We ran r2SCAN meta-GGA on Ru3Pt3Ga10 [P-4n2] and found that its decomposition energy ΔEd (compound minus competing phases) is 23 meV atom⁻¹ and its density of states at the Fermi level is 0.09 per eV per atom.
We ran r2SCAN meta-GGA on Fe3Te [Pmmn] and found that its enthalpy of formation is 0.00 eV atom⁻¹.